Simulation summary

An ordered monolayer of the phosphonic acid C18H39O3P (R-PO(OH)2 → RPO3H* + H*, R = octadecyl, H* on a surface anion) on alpha-phase Al2O3 with a clean exposed (1-102) plane (4.11 molecules per nm², 1 per cell) was studied in BEEF-vdW on rev-vdW-DF2 geometries (remark: not checked against measurements), where its grafting energy per molecule from the vapour onto the ungrafted surface (favourable when negative) equals -4.52 eV.